First-principles data

HSE06 ΔSCF on r2SCAN+rVV10 geometries predicts that an O atom (in a molecule with no bond to the surface; bonded to 3 H; donating 3 H bonds to O) of intact adsorbed H2O on AlN(0001) with H2O adsorbed on a quarter of the first-layer Al atoms and OH on all the others (surface coverage 1.00 nm⁻²) (remark: not checked against measurements; the slab has an unscreened polarization field; the surface is metastable, as it has a lower form) has an O 1s CLS relative to O coordinated to 2 H in an isolated H2O molecule of -1.72 eV.